Computed values

orthorhombic CuNiYb2 (Amm2) | PBEsol, at 300 K with vibrations | mean atomic volume at T = 300 K from the PBEsol functional with lattice vibrations 20.00 Å3/atom
triclinic Ti6CaO13 (P-1) | r2SCAN | density ρ 3.47 g/cm³ | energy above the convex hull of competing phases 124 meV atom⁻¹ | cohesion energy 6.59 eV per atom
HBO2 (Pna21) | r²SCAN+rVV10 | density ρ 2.70 g/cm³ | energy above the convex hull of competing phases 22 meV atom⁻¹ | cohesion energy 5.60 eV per atom; vs measured: HBO2 (cubic, P-43n): density = 2.487 g/cm³ (single crystal)
rhombohedral GeI3 (R-3) | rev-vdW-DF2 | formation energy -0.24 eV per atom
trigonal YSrLiF6 (P3) | r2SCAN | V/N 12.3 Å3/atom
cubic YCs2IO6 (Fm-3m) | PBE | V/N 15.8 Å3/atom
WF3 (R-3) | r²SCAN+U | max. atomic moment 1.52 μB | saturation magnetic polarisation Js 0.00 T
hexagonal SnGdLi (P-62m) | r2SCAN | B0 51 GPa
Na6(SO4)2ClF (Fm-3m) | HSE06 | formation energy -2.00 eV per atom
rhombohedral PbGeTe2 (R3m) | r²SCAN+rVV10 | V/N 30.4 Å3/atom
orthorhombic FeRbSBr2 (Pbcm), transition: Néel | r²SCAN linear response, mean field | linear-response MFA antiferromagnetic transition temperature T_N 1360 K
orthorhombic ordered Na0.5Li0.5BeN (Aea2) | r2SCAN | calculated minimum direct band gap 1.54 eV
rhombohedral Tl3SbS3 (R3m) | a fit to the RPA's screening (on r²SCAN's bands) | inverse screening radius 1.18 Å⁻¹
cubic Al3Ir3Ge4 (Im-3m) | PBE | V/N 16.9 Å3/atom
monoclinic CrCoDy2O6 (P2_1/c) | BEEF-vdW | formation energy -2.58 eV per atom
CaPu2O6 (C2/c) | r2SCAN | net magnetization 0.67 μ_B/atom
rhombohedral KBe2BO3F2 (R32) | r²SCAN+rVV10 | formation energy -3.07 eV per atom
MgTiS2Cl2 (P-3m1) | r²SCAN+rVV10 | formation energy -1.85 eV per atom
cubic CoAsS (P2_13) | r2SCAN | G 120.3 GPa | Young's modulus (Y) 282 GPa
tetragonal LaBaTe4 (P4/nbm) | PBE | net magnetization 0.00 μ_B/atom
trigonal Bi2Au2U (P-3m1) | r2SCAN | V/N 28.4 Å3/atom
tetragonal AuZr2 (I4/mmm) | PBE | G 45 GPa | Young's modulus (Y) 119 GPa
cubic TiSr2GeO6 (Fm-3m) | r2SCAN | calculated VBM–CBM gap 3.17 eV
tetragonal CrKCsI5 (P4_2mc) | r2SCAN | V/N 46.2 Å3/atom
orthorhombic SrTlI3 (Pnma) | r²SCAN+rVV10 | formation energy -1.47 eV per atom
hexagonal ErLiS2 (P6_3mc) | PBEsol, harmonic | lowest zone-centre optic phonon wavenumber calculated with PBEsol (negative when imaginary) 28 cm⁻¹ | GGA-PBEsol frequency of the top Gamma-point phonon excluding the LO shift 388 cm⁻¹ | minimum phonon wavenumber over wave vectors that double the unit cell (DFT-PBEsol, negative when imaginary) 19 cm⁻¹ | largest imaginary phonon frequency from PBEsol (shown as negative, 0 if none) 0 cm⁻¹ | maximum lattice vibrational frequency at the PBEsol level 388 cm⁻¹ | average phonon wavenumber in GGA-PBEsol 197 cm⁻¹
triclinic FeCoCa2O6 (P-1) | r²SCAN+U | V/N 10.6 Å3/atom
θ-Al2O3 (C2/m) | r2SCAN | density ρ 3.62 g/cm³ | energy above the convex hull of competing phases 20 meV atom⁻¹ | cohesion energy 6.43 eV per atom; vs measured: density = 3600 kg/m³ (θ, approximate value); Al2O3 (phase not stated): cohesive energy = 6.386 eV per atom (heats of formation)
KAg4Br5 (C2221) | r²SCAN+rVV10 | net magnetization 0.00 μ_B/atom
Li3Y3P4 (R-3m) | r2SCAN | density ρ 3.63 g/cm³ | energy above the convex hull of competing phases 2 meV atom⁻¹ | cohesion energy 4.51 eV per atom | density of states at the Fermi level 0.03 per eV per atom
SnP2Se6 (C2) | r²SCAN+rVV10 | density ρ 4.56 g/cm³ | energy above the convex hull of competing phases -45 meV atom⁻¹ | cohesion energy 3.21 eV per atom
orthorhombic FeSbO4 (P2_12_12) | r²SCAN+U | max. atomic moment 3.94 μB | saturation magnetic polarisation Js 0.00 T | E(lowest non-FM order) − E(FM) -120 meV per magnetic atom